Computed values

With HSE06@PBE, we obtain for an InAl$_2$Sb$_3$(010) slab [Imm2, orthorhombic] (slab thickness = 13.5 Å) an ionization potential of 5.00 eV. With PBE, we obtain for a Si$_2$CGe(11-20) slab [R3m, rhombohedral] (slab thickness = 3.4 Å) an ionization potential of 4.80 eV. With r2SCAN+rVV10, we obtain for an atomically thin sheet of CdHgBr$_4$ [C2/m, monoclinic] (1-layer-thick film) an ionization potential of 7.37 eV. Calculations on a sheet of WMoS4 [Pmma] (2 layers) with PBE+D3(BJ) yield an ionization potential of 5.34 eV. In experiments on the (110) surface of InP (F-43m), the ionisation energy is 5.68 eV (single crystal, (110) face, photoelectric threshold). With PBE0@PBE, we obtain for the (110) surface of zinc-blende InP [F-43m] (10.4 Å film) an ionization potential of 5.92 eV. Calculations on an atomically thin sheet of InGaSSe [R3m, rhombohedral] (4-layer slab) with r2SCAN+rVV10 (remark: doubtful) yield an ionization potential of 4.75 eV. Calculations on a MgCdSe$_2$(11-20) slab [P3m1, trigonal] (slab thickness = 8.6 Å) with HSE06@PBE yield an ionization potential of 6.66 eV. Calculations on the (11-20) surface of ScAlN2 [P3m1] (5.0 Å film) with revPBE yield an ionization potential of 3.93 eV.